DFT results

transition-state theory on optB88-vdW//r²SCAN+rVV10 run on bare TiN(100) surface, tricarbonyl(trimethylenemethane)ruthenium adsorbed on a full inhibitor layer of butanoic acid (bound by nPrCOOH → C4H7O2* + ½ H2; 5.6 per nm²), 1.78 nm² cell (remark: not checked against measurements; its electronic state is in doubt; with estimated vibrations) finished: log10 k_des (k_des in s⁻¹) for desorption of the intact molecule at 150 °C = 11.7, log10 k_des (k_des in s⁻¹) for desorption of the intact molecule at 250 °C = 12.8
transition-state theory on optB88-vdW//r²SCAN+rVV10 run on W(110)-(2×1)-O (0.5 ML, threefold hollow sites), tricarbonyl(trimethylenemethane)ruthenium adsorbed on a full inhibitor layer of aniline (bound by aniline → C6H6N* + ½ H2; 3.5 per nm²), less one molecule per cell,, 1.70 nm² cell (remark: not checked against measurements; with estimated vibrations) finished: Arrhenius desorption activation energy of the intact molecule at 250 °C = 1.02 eV, log10 k_des (k_des in s⁻¹) for desorption of the intact molecule at 150 °C = 5.4, log10 k_des (k_des in s⁻¹) for desorption of the intact molecule at 250 °C = 7.8, log10 k_des (k_des in s⁻¹) for desorption of the intact molecule at 350 °C = 9.3
transition-state theory on r²SCAN+rVV10 run on Ru(0001), with a quarter layer of O in hcp hollows (2×2), reaction MoCl5 → MoCl4* + Cl* at a full inhibitor layer of aniline (bound by aniline → C6H6N* + ½ H2; 4.0 per nm²), 1.76 nm² cell, gas at 10 Pa (remark: not checked against measurements; each molecule is taken to wait as the bound ion; from a constrained structure, not a true saddle; the adsorbed precursor is ionized, so this holds only at about one per cell; the product can fall back, so it assumes a further step that takes 1 s; the top may be a constrained point on the way into the layer; with estimated vibrations) finished: log10(net TOF / s⁻¹) at 250 °C, without competing reactions = -3.7, log10(net TOF / s⁻¹) at 400 °C, without competing reactions = -4.5, log10(net TOF / s⁻¹) at 550 °C, without competing reactions = -6.2
transition-state theory on rev-vdW-DF2//r²SCAN+rVV10 run on bare (111) face of copper, reaction [C6H6N]* + AlHMe2 → Me* + [C6H6N]AlHMe (AlHMe2 = hydridodimethylaluminium) at a full inhibitor layer of aniline (bound by aniline → C6H6N* + ½ H2; 5.4 per nm²), 1.48 nm² cell, gas at 10 Pa (remark: not checked against measurements; a lower path may exist; an inhibitor lifts off the surface, over an unknown barrier; from a constrained structure, not a true saddle; includes a rearrangement of the surface; its electronic state is in doubt; the top may be a constrained point on the way into the layer; with estimated vibrations) finished: base-10 logarithm of the unimolecular rate constant from the adsorbed state in s⁻¹ at 250 °C = -21.6
transition-state theory on rev-vdW-DF2//r²SCAN+rVV10 run on aminated m-HfO₂(001) slab carrying bridge-bonded NH₂ (3.8 nm⁻²) and bridge-bonded OH (3.8 nm⁻²), reaction [C6H6N]* + MoO2Cl2 → Cl* + [C6H6N]MoO2Cl at a full inhibitor layer of aniline (bound by aniline + NH2* → C6H6N* + NH3; 3.8 per nm²), less one molecule per cell,, 1.06 nm² cell, gas at 10 Pa (remark: not checked against measurements; in the adsorbed product the ligand only bridges to the surface; no saddle was found; the products lie above the transition state; the slab has a lower form; with estimated vibrations) finished: log10(net TOF / s⁻¹) at 250 °C, without competing reactions = 1.1, log10(net TOF / s⁻¹) at 400 °C, without competing reactions = 1.9, log10(net TOF / s⁻¹) at 550 °C, without competing reactions = 2.5
r²SCAN+rVV10 run on amorphous SiO₂ with 4.1×10¹⁴ OH/cm², reaction Mo(MeCp)(CO)2(NO) → Mo(MeCp)(CO)(NO)* + CO (Mo(MeCp)(CO)2(NO) = dicarbonyl(methylcyclopentadienyl)(nitrosyl)molybdenum) at a full inhibitor layer of bis(dimethylamino)dimethylsilane (bound by SiMe2(NMe2)2 + H* → SiC4H12N* + C2H7N; 2.1 per nm²), less one molecule per cell,, 1.45 nm² cell (remark: not checked against measurements; one patch of a glass that a learned potential made; the reference layer relaxed to a lower form; the slab has a lower form) finished: ETS − E(separated reactants) = 1.32 eV, barrier height measured from the adsorbed state = 2.09 eV, ΔETS = ETS(with inhibitor) − ETS(without inhibitor), best site on each surface = 0.52 eV, reaction energy with the products still adsorbed, referenced to the separated reactants = 1.29 eV, energy of the separated products relative to the separated reactants = 1.30 eV
transition-state theory on rev-vdW-DF2//r²SCAN+rVV10 run on bare Mo(110), tricarbonyl(cycloheptatriene)molybdenum adsorbed on a full inhibitor layer of acetic acid (bound by AcOH → C2H3O* + O* + ½ H2; 3.9 per nm²), less one molecule per cell,, 1.54 nm² cell (remark: not checked against measurements; with estimated vibrations) finished: Arrhenius desorption activation energy of the intact molecule at 250 °C = 1.59 eV, log10 k_des (k_des in s⁻¹) for desorption of the intact molecule at 150 °C = 2.4, log10 k_des (k_des in s⁻¹) for desorption of the intact molecule at 250 °C = 6.0, log10 k_des (k_des in s⁻¹) for desorption of the intact molecule at 350 °C = 8.5
transition-state theory on HSE06-D3(BJ)//r²SCAN+rVV10 run on amorphous TiO₂ with adsorbed O-Ru(EtCp)* (OH density 4.1 per nm²) from the reaction of Ru(EtCp)(NC4H4) with O-H* that releases pyrrole (C4H4NH), H2 adsorbed, 1.46 nm² cell, gas at 10 Pa (remark: not checked against measurements; one patch of a glass that a learned potential made) finished: log10 of the equilibrium fractional coverage of the molecular (non-dissociated) precursor state at 250 °C, ignoring its reactions = -8.4
optB88-vdW//r²SCAN+rVV10 run on amorphous RuO₂ film on Ru(0001) bearing 3.8 OH/nm² (model of the native oxide on Ru), reaction Ru(EtCp)2 → C14H17Ru* + H* (by C-H scission; Ru(EtCp)2 = bis(ethylcyclopentadienyl)ruthenium) at a full inhibitor layer of butanethiol (bound by BuSH + OH* → C4H9S* + H2O; 3.8 per nm²), less one molecule per cell,, 1.57 nm² cell (remark: not checked against measurements; an unconfirmed saddle; its electronic state is in doubt; one patch of a glass that a learned potential made; the reference layer relaxed to a lower form) finished: ETS − E(separated reactants) = 1.05 eV, barrier height measured from the adsorbed state = 2.20 eV, ΔETS = ETS(with inhibitor) − ETS(without inhibitor), best site on each surface = 1.58 eV
transition-state theory on HSE06-D3(BJ)//r²SCAN+rVV10 run on Cu2O(100) with 5.6 bridging OH per nm² (a model of copper's native oxide), carrying the product of O-H* + MoO2Br2 → O-MoO2Br* + HBr, reaction MoO2Br* + H2 → MoHO2* + HBr, 1.43 nm² cell, gas at 10 Pa (remark: not checked against measurements) finished: log10(net TOF / s⁻¹) at 150 °C, without competing reactions = -14.3, log10(net TOF / s⁻¹) at 250 °C, without competing reactions = -11.1, log10(net TOF / s⁻¹) at 350 °C, without competing reactions = -8.9, log10(net TOF / s⁻¹) at 450 °C, without competing reactions = -7.3
transition-state theory on rev-vdW-DF2//r²SCAN+rVV10 run on NH₂/NH-terminated amorphous Si₃N₄ (4.3 NH₂/nm², 4.3 NH/nm²), reaction N-H* + Ru(EtCp)2 → N-Ru(EtCp)* + EtCpH (Ru(EtCp)2 = bis(ethylcyclopentadienyl)ruthenium) at a full inhibitor layer of 1,2-ethanedithiol (bound by ethanedithiol + NH2* → C2H5S2* + NH3; 3.4 per nm²), 1.16 nm² cell, gas at 10 Pa (remark: not checked against measurements; an unconfirmed saddle; crowded by its periodic images; its edge-sharing tetrahedra may be unusually reactive; one patch of a glass that a learned potential made; the reference layer relaxed to a lower form; the slab has a lower form; with estimated vibrations) finished: base-10 logarithm of the unimolecular rate constant from the adsorbed state in s⁻¹ at 250 °C = -17.8
rev-vdW-DF2//r²SCAN+rVV10 run on amorphous MoO₃, OH coverage 4.1 nm⁻² (native MoOx model), reaction Ru(tmm)(CO)3 → Ru(tmm)(CO)2* + CO (Ru(tmm)(CO)3 = tricarbonyl(trimethylenemethane)ruthenium) at a full inhibitor layer of aniline (bound by aniline + OH* → C6H6N* + H2O; 2.7 per nm²), less one molecule per cell,, 1.46 nm² cell (remark: not checked against measurements; a structure isn't fully relaxed; one patch of a glass that a learned potential made) finished: reaction energy with the products still adsorbed, referenced to the separated reactants = 0.45 eV, energy of the separated products relative to the separated reactants = 0.66 eV